DFT results

With r²SCANh, we obtain for Sr$_2$TaNbF$_{14}$ (#6) (+1.5% (001) biaxial strain, out-of-plane dimension fixed) a theoretical VBM–CBM gap of 6.49 eV.

With PBEsol, we obtain for NaPbTlBr$_6$ (#149) a theoretical VBM–CBM gap of 0.96 eV.

With HSE06, we obtain for Cu$_4$ZrS$_4$ (#121) a theoretical VBM–CBM gap of 2.86 eV.

Calculations on In$_3$AlP$_2$Sb$_2$ (#156) with HSE06 yield a theoretical VBM–CBM gap of 0.00 eV.

With evGW0@PBEsol, we obtain for NaAlGeO4 (I-4) a theoretical VBM–CBM gap of 7.40 eV.

With optB88-vdW, we obtain for TiMo$_5$Pt$_2$ (#115) a theoretical VBM–CBM gap of 0.00 eV.

Calculations on HfSeH$_2$ (#160) with HISS yield a theoretical VBM–CBM gap of 1.54 eV.

With r²SCAN+SOC, we obtain for BaIn$_2$Te$_4$ (#66) a theoretical VBM–CBM gap of 1.14 eV.